{"formula": "monoclinic HfMo2CrN4", "sg": "#6", "xc": "BEEF-vdW", "average DOS within approximately ±0.4 eV of the Fermi level [states/eV per atom]": 0.364, "spin polarization around the Fermi energy [%]": -1.65, "maximum atom-resolved spin moment [Bohr magnetons]": 2.314}
{"formula": "trigonal Ga6TeSe2S3", "sg": "#156", "case": "Cd incorporated on the Ga sublattice (Cd_Ga) (site 3 of 6), 1 in 18", "xc": "r2SCAN+D3(BJ)", "unit-cell parameter a [angstrom]": 3.748, "unit-cell parameter c [angstrom]": 23.58, "mean distance between the dopant and its 4 nearest neighbours [angstrom]": 2.547, "volume change per atom [%]": 0.151}
{"formula": "orthorhombic Y5Rh2Pt", "sg": "#69", "case": "neutral Pt vacancy (V_Pt), 32-atom cell", "xc": "rev-vdW-DF2", "average DOS within approximately ±0.4 eV of the Fermi level [states/eV per atom]": 0.918}
{"formula": "triclinic PdSeICl", "sg": "#2", "case": "two-dimensional crystal, 2 layers", "xc": "SCAN+rVV10", "remark": "doubtful: the cells may differ in a second way, such as a distortion that only some of them made, so their differences needn't come from the stated change", "CBM depth below vacuum [eV]": 4.82}
{"formula": "chalcopyrite CuGaTe2", "experimental value": "formation enthalpy -168.2 kJ/mol", "xc": "DFT (PBEsol)", "E_form [eV/atom]": -0.24}
{"formula": "monoclinic Bi3Sb5P6Se2", "sg": "#8", "xc": "HSE06 hybrid DFT", "remark": "doubtful: it relaxed to a cell whose proportions differ from the given one's by over 8%", "average DOS within approximately ±0.4 eV of the Fermi level [states/eV per atom]": 0.235, "formation energy referenced to the Pm phases of Bi4P3Se and Sb4P3Se [meV per atom]": -9.183}
{"formula": "hexagonal LuAuSi", "sg": "#187", "xc": "BEEF-vdW", "remark": "doubtful: it includes the strain energy of another functional's geometry", "E_form [eV/atom]": -0.64}
{"formula": "tetragonal TiCoNiZn", "sg": "#119", "xc": "vdW-DF-C09", "average DOS within approximately ±0.2 eV of the Fermi level [states/eV per atom]": 0.518, "average Fermi velocity [10⁵ m/s]": 3.547}
{"formula": "rhombohedral TaS2", "sg": "#166", "case": "In incorporated on the Ta sublattice (In_Ta), 8.33% In", "xc": "r2SCAN+D3(BJ)", "unit-cell parameter a [angstrom]": 3.411, "unit-cell parameter c [angstrom]": 18.09, "mean distance between the dopant and its 6 nearest neighbours [angstrom]": 2.569, "volume change per atom [%]": 2.484}
{"formula": "LaYGa2", "sg": "I4/mmm", "xc": "r2SCAN meta-GGA", "unit-cell parameter a [angstrom]": 5.192, "unit-cell parameter c [angstrom]": 7.348, "mass density [g/cc]": 6.159, "average nearest-neighbor distance ⟨dNN⟩ [angstrom]": 3.180, "mean nearest-neighbour (NN) distance of gallium for a coordination number of 8 [angstrom]": 3.180}
{"formula": "Pt7AlGe2", "sg": "I4/mmm", "case": "(100) surface, 6.0 Å film", "xc": "N12", "average DOS within approximately ±0.2 eV of the Fermi level [states/eV per atom]": 0.438}
{"formula": "orthorhombic Pb3O4", "sg": "#55", "case": "Sc incorporated on the Pb sublattice (Sc_Pb) (site 2 of 2), 1 in 12", "xc": "HSE06 hybrid DFT", "substitutional energy [eV]": -4.56}
{"formula": "ScZrN2", "sg": "P4/mmm", "case": "(110) surface, 4.5 Å film", "xc": "r2SCAN+SOC", "average DOS within approximately ±0.2 eV of the Fermi level [states/eV per atom]": 0.352}
{"formula": "ZrTi2Pt3Si3", "sg": "P3m1", "xc": "HSE12s", "calculated band-gap energy [eV]": 1.59}
{"formula": "tetragonal SrCa3Zn2", "sg": "#123", "xc": "r2SCAN+D3(BJ)-ATM", "calculated band-gap energy [eV]": 0.00}
{"formula": "Ga7AsSb6", "sg": "Imm2", "case": "S substituting for Sb (site 3 of 3), 1 in 12", "xc": "DFT-LDA", "remark": "doubtful: it includes the strain energy of another functional's geometry", "substitutional energy [eV]": -0.31}
{"formula": "Au2SiTe4", "sg": "I-42m", "case": "(101) surface, 10.4 Å film", "xc": "HSE06 hybrid DFT", "remark": "doubtful: it includes the strain energy of another functional's geometry", "surface formation energy [J m-2]": 0.17}
{"formula": "tetragonal Sc2Cu2Bi", "sg": "#127", "xc": "MACE-MPA-0 (machine-learned potential)", "incompressibility [GPa]": 75}
{"formula": "hexagonal BiSF (11-20) surface", "sg": "#186", "case": "4.0 Å film", "xc": "r2SCAN meta-GGA", "surface formation energy [J m-2]": 0.33}
{"formula": "orthorhombic CdZnGeO4", "sg": "#63", "case": "neutral O vacancy (V_O) (4-fold site), 28-atom cell", "xc": "r2SCAN meta-GGA", "calculated widest band gap in the vicinity of the Fermi level [eV]": 1.650, "calculated occupied-unoccupied gap [eV]": 1.650}
{"formula": "BaMg2Au", "sg": "Cmcm", "case": "(001) surface, 8.4 Å film", "xc": "PET-OMAD-S (machine-learned potential)", "surface formation energy [J m-2]": 0.64}
{"formula": "monoclinic LiYW2O8", "sg": "#13", "case": "Hg incorporated on the Li sublattice (Hg_Li), 1 in 4", "xc": "r2SCAN+rVV10", "total spin magnetic moment of the cell [Bohr magnetons]": 1, "maximum atom-resolved spin moment [Bohr magnetons]": 0.188}
{"formula": "double perovskite La2NiRuO6", "xc": "HISS", "calculated band-gap energy [eV]": 2.87}
{"formula": "monoclinic BaN6", "sg": "#11", "experimental value": "formation enthalpy -5.3 kcal/mol, or -0.0328 eV/atom", "xc": "LAK", "remark": "doubtful: it includes the strain energy of another functional's geometry", "E_form [eV/atom]": -0.30}